First-principles data

silicon carbide (P63mc), Si-site Sc at the Si-core Frank partial dislocation of vacancy character, 4H polytype, b = 1/4[0001], u = ⟨11-20⟩, stacking-fault plane (0001), lowest-energy core model found, linear defect density 1 per 12.3 Å; r2SCAN; nearest-neighbor distance of Sc at the dislocation core, charge state 0: 2.18 Å; Löwdin Q(Sc), core site, charge state 0: 1.14 e; Hirshfeld moment on the Sc atom at the dislocation core (q = 0): 0.01 μ_B; distance of the lowest-energy site from the dislocation core centre, charge state 0: 1.7 Å; excess Voronoi volume of its most stable site in the clean dislocation core, for charge state 0: 13.7 %